1. monoclinic SnAs in C2/m: HSE06 with spin-orbit coupling minimum direct gap minus fundamental gap from HSE06 with spin-orbit coupling 0.00 eV, SOC-induced band gap narrowing (HSE06) 0.01 eV